First-principles data

With optB88-vdW//r²SCAN+rVV10, we obtain for the reaction O-H* + MoO2Cl2 → O-MoO2Cl* + HCl at a full inhibitor layer of aniline (bound by aniline + NH2* → C6H6N* + NH3; 3.8 per nm²), less one molecule per cell, on monoclinic HfO2(001) (aminated, bridging NH2: 3.8 nm⁻², bridging OH: 3.8 nm⁻²) (1.06 nm² of surface per supercell) (remark: not checked against measurements; the slab has a lower form) a reaction energy (from the separated reactants to the separated products) of -0.69 eV.
With RPBE//r²SCAN+rVV10, we obtain for the reaction O-H* + Hf(MeCp)2Me2 → O-Hf(MeCp)2Me* + CH4 (Hf(MeCp)2Me2 = dimethylbis(methylcyclopentadienyl)hafnium) on O-covered TiN(111) (1 ML O in the sites the next N layer would occupy), 1/3 of the O carrying H (1.62 nm² of surface per supercell) (remark: not checked against measurements) a reaction energy (from the separated reactants to the separated products) of -0.17 eV.
Calculations on the reaction Ru(tmm)(CO)3 → C7H5O3Ru* + H* (by C-H scission; Ru(tmm)(CO)3 = tricarbonyl(trimethylenemethane)ruthenium) at a full inhibitor layer of imidazole (bound by imidazole → C3H3N2* + ½ H2; 4.4 per nm²) on bare Ru(0001) (1.57 nm² cell) with optB88-vdW//r²SCAN+rVV10 (remark: not checked against measurements; the inhibitors move aside, over an unknown barrier) yield a reaction energy (from the separated reactants to the adsorbed products) of -0.22 eV.
With optB88-vdW//r²SCAN+rVV10, we obtain for the reaction [C4H9S]* + W(CO)6 → [C4H9S]W(CO)5* + CO at a full inhibitor layer of butanethiol (bound by BuSH → C4H9S* + ½ H2; 6.1 per nm²), less one molecule per cell, on bare tungsten(110) (1.48 nm² of surface per supercell) (remark: not checked against measurements; the reference layer relaxed to a lower form) a reaction energy (from the separated reactants to the separated products) of 0.32 eV.
Calculations on the reaction C6H17N2Si* → CH2* + C5H15N2Si* at a full inhibitor layer of bis(dimethylamino)dimethylsilane (bound by SiMe2(NMe2)2 → SiC6H17N2* + ½ H2; 2.0 per nm²) on bare molybdenum(110) (1.54 nm² of surface per supercell) with RPBE//r²SCAN+rVV10 (remark: r2SCAN+rVV10 missed its lab check on layers' densities and losses; the products may lie far above their lowest places) yield a reaction energy (to the adsorbed products) of -0.16 eV.
Calculations on the reaction [C7H17NO2Si]H* + Ru(EtCp)2 → [C7H17NO2Si]Ru(EtCp)* + EtCpH (Ru(EtCp)2 = bis(ethylcyclopentadienyl)ruthenium) at a full inhibitor layer of (3-aminopropyl)triethoxysilane (bound by APTES + H* → SiC7H18NO2* + C2H6O; 0.7 per nm²) on methylated amorphous SiO2 (a model of SiOCH), with 2.8 Si-CH3 and 1.4 OH per nm² (1.45 nm² cell) with r²SCAN+rVV10 (remark: not checked against measurements; one patch of a glass that a learned potential made; the slab may have a lower form) yield a reaction energy (from the separated reactants to the adsorbed products) of 1.23 eV.
With r²SCAN+rVV10, we obtain for the reaction Ru(tmm)(CO)3 → Ru(tmm)(CO)2* + CO* (Ru(tmm)(CO)3 = tricarbonyl(trimethylenemethane)ruthenium) at a full inhibitor layer of p-toluidine (bound by toluidine → C7H8N* + ½ H2; 4.0 per nm²), less one molecule per cell, on bare copper(111) (1.48 nm² of surface per supercell) (remark: not checked against measurements; the inhibitors move aside, over an unknown barrier) a reaction energy (from the separated reactants to the adsorbed products) of -0.79 eV.
Calculations on the reaction Hf(NO3)4 → Hf(NO3)3* + NO3* on wurtzite CoO(0001) with 5.7 bridging OH per nm² (a model of cobalt's native oxide) (1.40 nm² cell) with rev-vdW-DF2//r²SCAN+rVV10 (remark: not checked against measurements; this method nearly closes the oxide's gap) yield a reaction energy (from the separated reactants to the adsorbed products) of -2.63 eV.